Simulation summary

- bixbyite In2O3 (Ia-3), Pd on In's site, charge 0, spin 1/2, on the In site with 6 O at a mean 2.18 Å, about Ci symmetry, nucleus: O with 1 Pd at 2.06 Å and 3 In at 2.17 to 2.24 Å, 2.06 Å from the atom with the most spin, mean of 2 alike: DD-PBE0 on HSE06 geometries ¹⁷O isotropic hyperfine coupling constant -13.9 MHz, ¹⁷O anisotropic HFCC A_aniso (A∥ = A_iso + 2A_aniso) -3.37 MHz, quadrupolar coupling constant χ of oxygen-17 -4.35 MHz, N↑ − N↓ in the atom's Voronoi cell 0.016 electrons
- m-hafnium(IV) oxide, N–Sn complex (N_{O}–Sn_{Hf}), charge 0, spin 1/2, on the O site with 3 Hf at a mean 2.08 Å, about C1 symmetry, nucleus: O with 3 Hf at 2.03 to 2.14 Å, 2.87 Å from the atom with the most spin: r2SCAN on HSE06 geometries (remark: this charge is never the stable one; in a test radical the isotropic part was over 25% off the all-electron value) ¹⁷O isotropic hyperfine coupling constant -8.69 MHz, ¹⁷O anisotropic HFCC A_aniso (A∥ = A_iso + 2A_aniso) -5.13 MHz
- α-quartz silicon(IV) oxide (No. 154), Ga–Sn complex (Ga_{Si}–Sn_{Si}), charge 0, spin 1/2, about C1 symmetry, nucleus: O with 1 Si at 1.60 Å and 1 Ga at 1.78 Å, 2.68 Å from the atom with the most spin: PBEsol on HSE06 geometries ¹⁷O isotropic hyperfine coupling constant -7.11 MHz, ¹⁷O anisotropic HFCC A_aniso (A∥ = A_iso + 2A_aniso) -24.9 MHz, quadrupolar coupling constant χ of oxygen-17 -3.37 MHz, N↑ − N↓ in the atom's Voronoi cell 0.159 electrons
- HfZrO4 (Pc), Si on Hf's site next to interstitial H, polar orthorhombic phase, Hf and Zr in alternate (001) planes, charge 0, spin 1/2, about C1 symmetry, nucleus: O with 1 Si at 1.66 Å and 2 Zr at 2.10 to 2.28 Å, 1.66 Å from the atom with the most spin: PBEsol on HSE06 geometries (remark: this charge is never the stable one) ¹⁷O isotropic hyperfine coupling constant -35.1 MHz, ¹⁷O anisotropic HFCC A_aniso (A∥ = A_iso + 2A_aniso) -8.75 MHz, quadrupolar coupling constant χ of oxygen-17 -3.10 MHz, N↑ − N↓ in the atom's Voronoi cell 0.054 electrons
- β-gallium sesquioxide, Al–Be complex (Al_{Ga}–Be_{Ga}), charge 0, spin 1/2, on the Ga site with 4 O at a mean 1.84 Å and the Ga site with 6 O at a mean 2.00 Å, about C1 symmetry, nucleus: O with 1 Be at 2.01 Å and 2 Ga at 2.08 Å, with the most spin: HSE06 ¹⁷O isotropic hyperfine coupling constant -51.3 MHz, ¹⁷O anisotropic HFCC A_aniso (A∥ = A_iso + 2A_aniso) -134 MHz, quadrupolar coupling constant χ of oxygen-17 -14.2 MHz, EFG asymmetry parameter η 0.01, N↑ − N↓ in the atom's Voronoi cell 0.919 electrons, net s-electron spin within the atom's projector augmented-wave sphere 0.013 electrons
- cubic yttrium sesquioxide (No. 206), Zn at the Y position (Zn_{Y}), charge +2, spin 3/2, on the Y site with 6 O at a mean 2.28 Å, about C3 symmetry, nucleus: O with 3 Y at 2.30 to 2.39 Å, with the most spin, mean of 3 alike: r2SCAN on HSE06 geometries (remark: a lower, rearranged state exists; the ground state is unsure; in a test radical the isotropic part was over 25% off the all-electron value) ¹⁷O isotropic hyperfine coupling constant -27.3 MHz, ¹⁷O anisotropic HFCC A_aniso (A∥ = A_iso + 2A_aniso) -36.5 MHz
- monoclinic ZrO2 (P21/c), C on O's site next to Sr on Zr's site, charge +1, spin 1/2, on the O site with 3 Zr at a mean 2.09 Å, about C1 symmetry, nucleus: O with 1 C at 1.44 Å and 4 Zr at 2.24 to 2.71 Å, 1.44 Å from the atom with the most spin: PBEsol on HSE06 geometries (remark: this charge is never the stable one) ¹⁷O isotropic hyperfine coupling constant -2.40 MHz, ¹⁷O anisotropic HFCC A_aniso (A∥ = A_iso + 2A_aniso) -8.01 MHz, quadrupolar coupling constant χ of oxygen-17 -6.07 MHz, N↑ − N↓ in the atom's Voronoi cell 0.061 electrons
- argutite (germanium(IV) oxide), Ni at the Ge position (Ni_{Ge}), charge -2, spin 1, about D2h symmetry, nucleus: O with 2 Ge at 1.81 Å and 1 Ni at 1.99 Å, 1.99 Å from the atom with the most spin, mean of 4 alike: HSE06 ¹⁷O isotropic hyperfine coupling constant -27.1 MHz, ¹⁷O anisotropic HFCC A_aniso (A∥ = A_iso + 2A_aniso) -4.47 MHz, N↑ − N↓ in the atom's Voronoi cell 0.040 electrons, net s-electron spin within the atom's projector augmented-wave sphere 0.006 electrons, p-projected spin magnetization within the atom's PAW sphere 0.032 electrons
- rutile TiO2 (P42/mnm), Al on Ti's site next to Ga on Ti's site, charge -1, spin 1/2, about C1 symmetry, nucleus: O with 2 Ti at 1.89 to 1.99 Å and 1 Al at 1.94 Å, 2.69 Å from the atom with the most spin, mean of 2 alike: PBEsol on HSE06 geometries (remark: this charge is never the stable one) ¹⁷O isotropic hyperfine coupling constant -3.32 MHz, ¹⁷O anisotropic HFCC A_aniso (A∥ = A_iso + 2A_aniso) -6.08 MHz, N↑ − N↓ in the atom's Voronoi cell 0.038 electrons
- theta-aluminum(III) oxide (No. 12), Hf–H complex (Hf_{Al}–Hᵢ), charge -1, spin 1/2, on the Al site with 6 O at a mean 1.93 Å, about Cs symmetry, nucleus: O with 3 Al at 1.86 to 1.94 Å and 1 Hf at 2.10 Å, 2.1 Å from the atom with the most spin: HSE06 ¹⁷O isotropic hyperfine coupling constant -55.1 MHz, ¹⁷O anisotropic HFCC A_aniso (A∥ = A_iso + 2A_aniso) -11.6 MHz, quadrupolar coupling constant χ of oxygen-17 1.70 MHz, EFG asymmetry parameter η 0.59, N↑ − N↓ in the atom's Voronoi cell 0.092 electrons, net s-electron spin within the atom's projector augmented-wave sphere 0.006 electrons
- Si2N2O (Cmc21), Co on Si's site, charge 0, spin 5/2, about C1 symmetry, nucleus: O with 1 Si at 1.60 Å and 1 Co at 1.78 Å, 1.78 Å from the atom with the most spin: HSE06 ¹⁷O isotropic hyperfine coupling constant -20.1 MHz, ¹⁷O anisotropic HFCC A_aniso (A∥ = A_iso + 2A_aniso) -2.48 MHz, quadrupolar coupling constant χ of oxygen-17 -3.55 MHz, EFG asymmetry parameter η 0.09, N↑ − N↓ in the atom's Voronoi cell 0.269 electrons, net s-electron spin within the atom's projector augmented-wave sphere 0.013 electrons
- HfSiO4 (I41/amd), P on Si's site next to Ti on Hf's site, charge 0, spin 1/2, about C2v symmetry, nucleus: O with 1 Si at 1.63 Å, 1 Ti at 2.09 Å and 1 Hf at 2.21 Å, 2.09 Å from the atom with the most spin, mean of 2 alike: r2SCAN on HSE06 geometries (remark: in a test radical the isotropic part was over 25% off the all-electron value) ¹⁷O isotropic hyperfine coupling constant 2.46 MHz, ¹⁷O anisotropic HFCC A_aniso (A∥ = A_iso + 2A_aniso) -1.22 MHz
- monoclinic indium gallium zinc oxide (No. 10), Li–Zn complex (Li_{Zn}–Zn_{Ga}), Ga and Zn ordered in rows, charge +1, spin 3/2, about C1 symmetry, nucleus: O with 1 Ga at 1.93 Å and 2 Zn at 2.06 to 2.08 Å, 5.87 Å from the atom with the most spin: HSE06 ¹⁷O isotropic hyperfine coupling constant -17.3 MHz, ¹⁷O anisotropic HFCC A_aniso (A∥ = A_iso + 2A_aniso) -38.4 MHz, quadrupolar coupling constant χ of oxygen-17 -11.6 MHz, EFG asymmetry parameter η 0.22, N↑ − N↓ in the atom's Voronoi cell 0.745 electrons, net s-electron spin within the atom's projector augmented-wave sphere 0.012 electrons
- magnesium monoxide, N–vacancy complex (N_{O}–V_{Mg}), charge -1, spin 1, about C2v symmetry, nucleus: O with 6 Mg at 2.10 to 2.11 Å, 5.93 Å from the atom with the most spin, mean of 2 alike: r2SCAN on HSE06 geometries (remark: in a test radical the isotropic part was over 25% off the all-electron value) ¹⁷O isotropic hyperfine coupling constant -0.34 MHz, ¹⁷O anisotropic HFCC A_aniso (A∥ = A_iso + 2A_aniso) -0.28 MHz